Computed values

PBE predicts that a substitutional manganese impurity at the lithium site in F3 Li1 Na2 (P3̄m1, No. 164) (on 1 of 4 sublattice sites) (remark: doubtful: the moment doesn't fit the electron count, so bands are partly filled on this k-mesh) has a total spin magnetic moment of the cell of 4.375 μB and a maximum local spin moment of 3.901 μB. WC predicts that P substituting for O in rock-salt SrO (Fm-3m) (1 in 16) has a total spin magnetic moment of the cell of 1 μB and a maximum local spin moment of 0.490 μB. LDA predicts that a substitutional bismuth impurity at the manganese site in K2 Mn1 Te2 (C2/c, No. 15) (on 1 of 6 sublattice sites) has a total spin magnetic moment of the cell of 26 μB and a maximum local spin moment of 4.642 μB. PBE predicts that a substitutional tellurium impurity at the iodine site in I1 Na1 (Fm3̄m, No. 225) (x_Te = 6.25%) has a total spin magnetic moment of the cell of 1 μB and a maximum local spin moment of 0.301 μB.